DFT results

Crystal & Space group & System & expt. & Method & Remark & Result \\
\hline
tetragonal LaNi$_2$P$_2$ & I4/mmm & +2% uniaxial strain along [110], other dimensions held & - & PBE & - & average DOS within approximately ±0.2 eV of the Fermi level 0.401 states/eV per atom; strain energy 3.818 meV/atom; σ (uniaxial, tension positive) 3.952 GPa \\
WNbS$_3$Se & - & atomically thin sheet, -1.5% uniaxial strain in its plane, at right angles to a shortest lattice vector & - & LDA & - & average DOS within approximately ±0.2 eV of the Fermi level 0.540 states/eV per atom \\
hcp Co & P6$_3$/mmc & - & - & LDA & doubtful & average DOS within approximately ±0.2 eV of the Fermi level 0.960 states/eV per atom; Fermi velocity averaged over the Fermi surface 3.384 10⁵ m/s; spin polarization near E$_F$ -34.36 % \\
hexagonal BaReO$_3$ & P6$_3$mc & - & - & PBE & - & average DOS within approximately ±0.2 eV of the Fermi level 0.474 states/eV per atom \\
CrNbS4 & P-6m2 & at 8 GPa & - & LDA & doubtful & average DOS within approximately ±0.2 eV of the Fermi level 0.440 states/eV per atom \\
fcc Fe & Fm$\bar{3}$m & - & ordered moment = 0.7 μB (fcc, for Fe, metastable fcc phase) & PBEsol & not the ground state & average DOS within approximately ±0.2 eV of the Fermi level 1.776 states/eV per atom; Fermi velocity averaged over the Fermi surface 3.483 10⁵ m/s; largest atomic spin magnetic moment 0.000 μ_B \\
trigonal Hf$_5$MoC$_4$ & P$\bar{3}$m1 & at 2 GPa & - & LAK & - & average DOS within approximately ±0.2 eV of the Fermi level 0.337 states/eV per atom \\
B2 CoFe & - & - & ordered moment = 2.8 μB (for Fe, ordered alloy, approximate, neutron diffraction and magnetization) & LDA (VWN) & - & average DOS within approximately ±0.2 eV of the Fermi level 0.818 states/eV per atom; spin polarization near E$_F$ -66.63 %; largest atomic spin magnetic moment 2.663 μ_B \\